Calculated properties

crystal; symmetry; measured; theory; formation energy [eV per atom]
Ta3C2As2; P-3m1; -; r2SCAN; -0.43
Ac2Pd6Si; Fm-3m; -; r2SCAN; -0.86
Ca4Nb2O9; P2_1/c; -; r2SCAN; -3.23
F7Ge2NbO; Pc; -; r2SCAN+rVV10; -2.70
Co2CuHfInSn2Ta2; Amm2; -; r2SCAN; 0.01
zirconium tritelluride; P-3m1; -; r2SCAN+rVV10; -0.74
beta-gallia; -; formation enthalpy = -1089 kJ/mol (298.15 K); r2SCAN; -2.09
Fe2Ge; P-3m1; -; r2SCAN; -0.04
GeNiPtSi; P2_1/m; -; r2SCAN; -0.49
CaH8Mg3Ni2; C2/c; -; r2SCAN; -0.35
molybdenum monoboride; Pnma; MoB (phase not stated): formation enthalpy = -88 kJ/mol; r2SCAN; -0.50
Pd5SiSr; P4/mmm; -; r2SCAN; -0.54
KS4SmSr2; Cmmm; -; r2SCAN; -2.31
CaRh3Si2; Imma; -; r2SCAN; -0.99
B6CuSi; Cmce; -; HSE06; 0.01
CaCs7F23Te5; P-1; -; r2SCANh; -2.57
EuO6Sc4; Cmcm; -; r2SCAN; -3.43
Zn2(CO3)(OH)2; P2_1/c; -; r2SCAN; -1.43
Bi4Ru3O12; I-43d; -; r2SCAN; -0.91
Mo6N2NiZn3; R32; -; r2SCAN; -0.24
CrSb2O6(SO4)2; R-3; -; r2SCAN; -1.29
Be3N10Si5Zn2; I-4; -; r2SCAN; -1.18
GaRbS6Si2; P1; -; r2SCAN; -1.00
BaLaW2ON5; Cm; -; r2SCAN; -1.36
InO(NO3); Pcca; -; rev-vdW-DF2; -0.87
O4SnZr; P2/c; -; PBEsol; -2.58
BiZr8Te15; C2/m; -; r2SCAN; -0.99
magnesium bismuthate; Pnma; -; r2SCAN; -1.31
CNScW; P6_3mc; -; r2SCAN; -1.03
caesium oxalate; Pbam; -; r2SCAN+rVV10; -1.71
lead monoxide; I4/mmm; PbO (phase not stated): formation enthalpy = -217.32 kJ/mol (298.15 K); r2SCAN; -1.21
Ni2Pt7; Immm; -; r2SCAN; -0.05